A (101)-oriented surface of Ti5Ru4Rh [#123] (12.0 Å film) was studied in r2SCAN, where its theoretical bandgap equals 0.00 eV.